Calculated properties

At the r2SCAN+rVV10 level, tetragonal Ca3ZnO4 (P4/mmm) shows a net magnetic moment μ of 0.00 μB/atom.

According to r2SCAN, cubic ZrTa63N64 (Fm-3m) has a net magnetic moment μ of 0.00 μB/atom.

At the RPBE level, hexagonal Nb2AuAl3 (P63/mmc) (remark: −2.78 eV on another face) shows a sulfur adsorption energy calculated with the RPBE functional of -2.27 eV.

According to r2SCAN, cubic Pt2In2O7 (Fd-3m) has a ρ of 9.74 g/cm^3, a ΔE vs. competing phases of -113 meV/atom and an atomization energy per atom of 4.57 eV atom⁻¹.

At the r2SCAN level, orthorhombic MgPd2 (Pnma) shows a modulus of rigidity of 44 GPa and a Young's modulus (Y) of 119 GPa.

According to r2SCAN+rVV10, monoclinic AuInI4 (C2/c) has a net magnetic moment μ of 0.00 μB/atom.

At the RPBE level, the trigonal Ba6Ru3O12Cl2 (11-20) surface (P-3m1) shows a hydrogen adsorption energy calculated with the RPBE functional of -1.02 eV, a RPBE E_ad(CH3) of 0.23 eV and a ΔE_H* − ΔE_CH3* from RPBE of -1.25 eV.

According to r2SCAN+rVV10, the (112) surface of KCdCl3 (Pnma) has a surface energy per unit area of 0.35 J/m2.

At the G0W0 with spin-orbit coupling level, orthorhombic SrSn2O3 (Pcca) shows a computed electronic band gap of 3.74 eV.

At the r2SCAN level, CaPd4P3 (Pnma) shows a formation enthalpy of -0.63 eV atom⁻¹.

According to r2SCAN, trigonal Li3GdAs2 (P-3m1) has a K_0 of 57 GPa.

At the r2SCAN+D4 level, orthorhombic Ac3N2 (Fddd) shows a formation enthalpy of -1.04 eV atom⁻¹.

According to r2SCAN, Sm2HgO4 (C2/m) has a formation enthalpy of -2.83 eV atom⁻¹.

According to r2SCAN+rVV10, the rhombohedral Sc2GeS (10-14) surface (R-3m) has an electron work function of 4.06 eV.

According to r2SCAN, a v_{Zn} (q = 0) center in tetragonal KZnAs (P4/nmm) (Zn-rich) has a formation energy E_f of 1.41 eV.

At the r2SCAN level, cubic Ca4Al6O12Se (I-43m) shows a formation enthalpy of -3.23 eV atom⁻¹.

At the r2SCAN+U+rVV10 level, ZnMn3O7·3H2O (R-3) shows a computed min. direct gap of 2.35 eV.

According to r2SCAN+rVV10, monoclinic Al2Te5 (C2/m) has a K_0 of 20 GPa.

According to r2SCAN+D4, 1T-zirconium(IV) telluride has a K_0 of 24 GPa.

At the r2SCAN level, α-copper(II) orthovanadate (P-1) shows a maximum local magnetic moment of 0.67 μB, a saturation magnetisation μ_0M_s of 0.00 T and an energy by which FM order is favored over the best competing order of -11 meV per magnetic atom.

According to r2SCAN, cubic BaSr3O4 (Pm-3m) has a hole polaron level depth (ε_pol − E_VBM) of 1.13 eV and a self-trapping energy of the hole polaron of 0.39 eV.

At the r2SCAN, averaged at 300 K, over all directions level, ilmenite-type ZnSnO3 (R-3) shows a mean hole effective mass m_h* of 3.44 m_e.

According to HSE06, BaCa7Sn16O40 (Fmm2) has a formation enthalpy of -1.96 eV atom⁻¹.

At the r2SCAN+rVV10 level, monoclinic K2CdSnO4 (C2) shows a ρ of 4.52 g/cm^3, a ΔE vs. competing phases of 68 meV/atom and an atomization energy per atom of 3.90 eV atom⁻¹.